With r²SCAN+rVV10, we obtain for Pm-3m TmMg(100) on P31c Si3N4(10-10) a shortest film–substrate distance of 2.15 angstrom and an interface dipole of -1.44 eV. Calculations on Im-3m Mo(111) on Fdd2 Sr3As4(010) with r²SCAN+rVV10 yield a shortest film–substrate distance of 2.48 angstrom and an interface dipole of 0.76 eV. With r²SCAN+rVV10 with HSE06 band edges, we obtain for 1L WS2 in contact with Tl(10-10) (remark: this method failed a lab check: a barrier's change between two contacts, against spectra) an electron injection barrier of 0.328 eV and a hole injection barrier of 1.738 eV. Calculations on tetragonal GdVO4(100) with a cubic Fe(110) overlayer with r²SCAN+rVV10 with HSE06 band edges (remark: this method failed a lab check: a barrier's change between two metals on one substrate; 4f levels left out) yield an electron injection barrier of 0.70 eV and a hole injection barrier of 3.76 eV. With HSE06 + SOC, we obtain for the Hg0.3125Mg0.6875Se0.6875Te0.3125/In0.3125Al0.6875As0.3125Sb0.6875 interface, (110) orientation, at the in-plane lattice constant of GaSb a valence-band offset (Hg0.3125Mg0.6875Se0.6875Te0.3125 minus In0.3125Al0.6875As0.3125Sb0.6875) of -1.070 eV, a calculated bandgap of Hg0.3125Mg0.6875Se0.6875Te0.3125 of 1.616 eV and a calculated bandgap of In0.3125Al0.6875As0.3125Sb0.6875 of 1.346 eV. With r2SCAN, we obtain for the interface between TiNi and InGaAs2(001) an interfacial energy of 0.24 J/m². With r2SCAN, we obtain for a crystalline Ru3Ni electrode on a-ZrO2, interfacial oxygen 7 nm⁻² (remark: a learned potential made the glass; this method failed its lab check) an effective work function of 5.177 eV. With r²SCAN+rVV10, we obtain for TiO2(112) (I4_1/amd) with an orthorhombic ZrGe2(010) overlayer (remark: this method failed a lab check: work of separation) a separation work of 1.93 J/m². Calculations on Cu(111) on MoO2(010) (tugarinovite structure) with r²SCAN+rVV10 yield an ideal work of separation (W_sep) of 1.10 J/m², a work of adhesion (capped at twice the metal surface energy) of 1.10 J/m², an angle of contact of 114 ° and a film–substrate separation of 1.56 angstrom. With r²SCAN+rVV10 with HSE06 band edges, we obtain for the CuAu(101)/Y2SiO5(−111) interface an electron injection barrier of 3.55 eV. Calculations on orthorhombic BiInO3(110) with an orthorhombic Pb2OClF(010) overlayer with r²SCAN+rVV10 yield a separation work of 0.42 J/m², a shortest film–substrate distance of 2.63 angstrom and an interface dipole of 0.71 eV. Calculations on cubic La2O3(110) with a tetragonal InGaAs2(112) [zincblende (110)] overlayer with r²SCAN+rVV10 yield a separation work of 1.20 J/m², a shortest film–substrate distance of 1.91 angstrom and an interface dipole of 2.81 eV. Calculations on 1L Sb2Te3 in contact with In(101) with r²SCAN+rVV10 yield an energy per unit area to separate the interface into unrelaxed slabs of 0.486 J/m², a vertical separation d_z at the interface of 3.026 angstrom, a WF of the contact of 3.915 eV and a VL shift on addition of the two-dimensional layer of 0.323 eV. Calculations on orthorhombic Ba2ZnBi2(010) with a cubic V3Si(100) overlayer with r²SCAN+rVV10 yield a shortest film–substrate distance of 3.02 angstrom and an interface dipole of 1.65 eV. With r²SCAN+rVV10, we obtain for the Be(0001)/Mg-terminated MgB2(0001) interface an ideal work of separation (W_sep) of 2.74 J/m², a work of adhesion (capped at twice the metal surface energy) of 2.74 J/m², an angle of contact of 68 ° and a film–substrate separation of 2.31 angstrom. Calculations on Pt(110)/β-Ga2O3(100) interface with Sn on the Ga site (1.89×10¹⁴ atoms/cm²) with HSE06 (remark: a lone dopant may differ; an idealized interface; the same calculation in r2SCAN failed its lab check on Si and Ge) yield a Δφ_Bn, doped minus clean interface of -0.20 eV.